First-principles data

1. tetragonal PtTaZn2 (P4mm): GGA-PBEsol density of electronic states g(E) within roughly 0.2 eV on either side of the Fermi level 0.320 states/eV per atom, mean magnitude of the group velocity on the Fermi surface 5.521 10⁵ m/s, G_VRH 76.74 GPa, Young's modulus E in the Hill approximation 199.5 GPa, elastic constant C11 293.7 GPa, elastic constant C12 93.39 GPa
2. monoclinic La2O6ScY (Pm), Va_O^{0} (site 6 of 6), 30-atom cell, from the pure elements: HSE06 hybrid DFT (remark: doubtful: it includes the strain energy of another functional's geometry) energy of formation 6.3 eV
3. tetragonal HfNi4Ti5Zn2 (I4/mmm): PET-OMat-S (machine-learned potential) V/N 15 Å³/atom
4. (100)-oriented monoclinic BiS3Sc surface (P21/m), 12.2 Å film: r2SCAN meta-GGA electron affinity χ 5.9 eV
5. Ti2Cr (I4/mmm), (101) surface, 8.7 Å film: r2SCAN meta-GGA mean nearest-neighbour (NN) spacing 2.450 Å, slab thickness between the outermost nuclei 7.622 Å, min. internuclear distance 2.393 Å
6. (100)-oriented tetragonal AuMgZn2 surface (I4/mmm), 6.0 Å film: PET-MAD-S 1.6 (machine-learned potential) γ_surf 1.1 J m-2
7. Cd3ZnSe4 (Pm), Sb substituting for Cd (site 1 of 3), 1 in 12: r2SCAN meta-GGA lattice parameter along the a axis 7.065 Å, b-axis lattice constant 4.207 Å, lattice constant c 7.377 Å, mean distance between the dopant and its 4 nearest neighbours 2.825 Å, change in cell volume per atom 0.676 %
8. tetragonal CdSc2Se4 (I41/amd), Hf_Sc, 1 in 8: HSE06 hybrid DFT theoretical largest energy gap near the Fermi level 1.213 eV
9. tetragonal Al4AuBa2Ga3 (P-4m2): rMS-RPBEl density of electronic states g(E) within roughly 0.4 eV on either side of the Fermi level 0.342 states/eV per atom
10. trigonal Al3In2N8Sc3 (P3m1): GGA-PBEsol static dielectric constant κ 12
11. γ-MoC (P-6m2), Al substituting for Mo, 1 in 18: rev-vdW-DF2 (remark: doubtful: it includes the strain energy of another functional's geometry) ΔE_sub 2.8 eV
12. orthorhombic Br3ClGeRb2 (Immm): HSE06 hybrid DFT lattice parameter along the a axis 5.260 Å, b-axis lattice constant 5.491 Å, lattice constant c 17.40 Å, crystallographic density D_x 3.429 g/cm3, mean nearest-neighbour (NN) spacing 2.933 Å, min. internuclear distance 2.630 Å